Formula & System & Functional & Remark & Result \\
\hline
wurtzite-structure (B4) CoO(0001) with 5.7 bridging OH per nm², standing in for the native oxide of cobalt & inhibitor layer of acetylacetone (enol) (bound by Hacac + OH* → C5H7O2* + H2O), lateral cell area: 1.40 nm² & rev-vdW-DF2//r2SCAN+rVV10 & r2SCAN+rVV10 missed its lab check on layers' densities and losses; this method nearly closes the oxide's gap & reaction energy per added molecule (from 0 to 0.7 per nm²) -0.65 eV; reaction energy per added molecule (from 0.7 to 1.4 per nm²) -0.62 eV; reaction energy per added molecule (from 1.4 to 2.1 per nm²) -0.72 eV; reaction energy per added molecule (from 2.1 to 2.8 per nm²) -0.36 eV; reaction energy per added molecule (from 2.8 to 3.6 per nm²) 0.42 eV \\
SiH(NiPr$_{2}$)⁻(g) → Si(NiPr$_{2}$)(g) + H⁻(g) & - & ωB97M-V//ωB97X-D3(BJ) & not checked against measurements; more diffuse functions might bind the anion more & dissociation energy at 0 K 2.51 eV \\
gas-phase reaction Si(CH3)3(OC(CF3)(CHC(CF3)(O))) → Si(CH3)3(OH) + CF3CCC(CF3)O & - & ωB97M(2)//PBE0-D3(BJ) & not checked against measurements & reaction enthalpy at 298 K 178.2 kJ/mol \\
intermediate 1 for NH$_{3}$-assisted Si-N hydrolysis of Si(NH$_{2}$)$_{3}$-N(SiH$_{3}$)$_{2}$ (Si3N4 cluster model) in water & 3 further explicit waters, etchant at 1 mol/L, associative path; at this point: adduct & ωB97M-V/SMD//B3LYP-D4 & - & Si-N Wiberg bond order (bond to the leaving group) 0.65; intrinsic atomic orbital charge on the central Si 1.69 e; intrinsic atomic orbital charge on the leaving N -1.32 e; Si-O Wiberg bond order (new bond) 0.46 \\
bare Ru(0001) & Al atom (bonded to 2 C, and to 3 Ru of the surface) of intact adsorbed AlHMe2, coverage 0.99 per nm² & PBEsol ΔSCF on r2SCAN+rVV10 geometries & not checked against measurements; at best metastable, as a reacted form is lower & core-level Al 2p3/2 binding-energy shift (relative to Al bonded to H and 2 C in gaseous AlHMe2, after adding the adsorbate-free surface's work function) -2.24 eV \\
Ti vacancy in a stack of monoclinic HfO2(010) between TiN(001) electrodes & located in the electrode at a distance of 4.2 Å from interface #1, CN = 6 (N), areal concentration 9.4×10¹³ cm⁻² & DFT-PBEsol & one site in one model; only its sign was checked against measurements & shift of the electron barrier (positive if the effective work function rises) 0.00 eV \\
the reaction cyclo[C(CH2CH3)CH2CHCHCHCH]* → PhEt* + H* on Mo(110) & PhEt: ethylbenzene & optB88-vdW//rev-vdW-DF2 & the same calculation in rev-vdW-DF2 missed its lab check & activation barrier from the adsorbed reactant 0.10 eV \\
CH$_{2}$-bridged OSG (SiCOH) with CH$_{2}$ at 25% of the bridging sites (modeled as Si$_{32}$C$_{16}$O$_{48}$H$_{32}$) & one HCl molecule, lowest-energy solute site in one amorphous cell, centred 2.56 Å from the nearest atom of the solute-free host, minimum solute–host separation r(H–O) = 1.74 Å & rev-vdW-DF2 on r2SCAN+rVV10 geometries & not checked against measurements; the glass is a bond-switching model & solution energy (from the free gas, negative if bound) -0.45 eV \\